DFT results

Compound	Case	Theory	Remark	E_el(reactant complex) − E_el(separated reactants) [kJ/mol]	E_el(TS1) − E_el(separated reactants) for Sb–O bond formation with H transfer [kJ/mol]	Electronic energy of the adduct intermediate relative to the separated reactants [kJ/mol]	Electronic energy of the post-reaction complex with respect to the separated reactants [kJ/mol]
aqueous cleavage of the Sb-O bond of Sb(OH)2-OSb(OH)2 (a cluster model of the native oxide of a III-V compound of Sb) by H3PO4	3 further explicit waters, etchant at 1 mol/L, associative path	ωB97M-V/SMD//B3LYP-D4	this method missed its lab check	-60.8	-43.1	-66.5	-56.6